When a neutral Mo vacancy (15-fold site) in Mo4Fe3 (space group Cmmm) (42-atom cell) is calculated with PBEsol (remark: doubtful), the density of states within about 0.4 eV of the Fermi level is 0.996 states/eV per atom, the net spin moment of the cell is 0.000 μB and the largest spin moment on one atom is 1.201 μB.

We ran PET-OMAD-S+D3(BJ) (machine-learned potential) on a two-dimensional crystal of GaInS$_{2}$Se (space group Cmc2$_{1}$) (1-layer) and found that its cleavage energy is 0.50 J/m².

When MgCd4Se5 (space group Cm) is calculated with vdW-DF-cx, the mean electron mass is 0.10 electron masses.

We ran HSE06 on a Rh$_{2}$LaSi$_{2}$N(100) slab (space group I4/mmm) (thickness t = 8.0 Å) and found that its density of states within about 0.2 eV of the Fermi level is 0.277 states/eV per atom.

When an intermetallic Y$_{3}$CuAl$_{5}$(10-10) slab (space group P-62m) (thickness t = 6.0 Å) is calculated with HSE06 (remark: doubtful: it includes the strain energy of another functional's geometry), the surface energy is 1.47 J/m².

We ran r2SCAN on La$_\text{Al}^{0}$ (5-fold site) in intermetallic La$_{2}$Ag$_{4}$ZnAl$_{3}$ (space group C222) (calculated in a cell of 30 atoms) and found that its density of states within about 0.4 eV of the Fermi level is 0.589 states/eV per atom.

When an intermetallic Cu$_{3}$Al(11-20) slab (space group P3m1) (thickness t = 6.6 Å) is calculated with PBEsol, the theoretical band gap is 0.00 eV.

We ran r2SCAN on Va$_\text{Pt}^{0}$ (site 2 of 3) in intermetallic Mg$_{2}$Pt$_{5}$Au (space group Pbam) (calculated in a cell of 32 atoms) and found that its density of states within about 0.4 eV of the Fermi level is 0.692 states/eV per atom.

We ran r²SCAN+SOC on a (100)-oriented surface of zirconium tantalum tungsten carbide (Zr$_{2}$Ta$_{2}$WC$_{5}$) (space group C2/m) (thickness t = 9.2 Å) and found that its work function is 4.27 eV.

When Va$_\text{S}^{0}$ (site 2 of 4) in ordered In$_{1.5}$Ga$_{1.5}$S$_{4}$ (space group Imm2) (28-atom cell, μ$_{i}$ = μ$_{i}$(pure element)) is calculated with SevenNet-l3i5 (machine-learned potential), the defect formation energy is 0.86 eV.

When BiAs3S6 (space group P21/m) is calculated with r²SCAN+D3(BJ), the energy of formation is -0.25 eV per atom.

When Va$_\text{Al}^{0}$ (5-fold site) in intermetallic La$_{2}$CuGa$_{4}$Al$_{3}$ (space group P-4m2) (30-atom cell, μ$_{i}$ = μ$_{i}$(pure element)) is calculated with r²SCAN+rVV10 (remark: doubtful: it includes the strain energy of another functional's geometry), the defect formation energy is 0.40 eV.

We ran MACE-MPA-0 (machine-learned potential) on a (010)-oriented surface of indium aluminum antimonide (InAl$_{2}$Sb$_{3}$) (space group Cc) (thickness t = 20.0 Å) and found that its surface energy is 0.47 J/m².

We ran r2SCAN on calcium palladium oxide (Ca$_{2}$PdO$_{4}$) (space group Fd-3m) and found that its volume is 14.3 Å³ per atom.

We ran HSE06 on the (100) surface of Cs2MgBr4 (space group I4/mmm) (13.4 Å film) and found that its mean distance to the nearest neighbour is 2.951 Å, its distance between the film's outermost nuclei is 11.20 Å and its shortest distance between two atoms is 2.597 Å.

When Va$_\text{Al}^{0}$ (site 2 of 2) in barium aluminum oxide (BaAl$_{4}$O$_{7}$) (space group C2/c) (48-atom cell, μ$_{i}$ = μ$_{i}$(pure element)) is calculated with r2SCAN, the defect formation energy is 13.55 eV.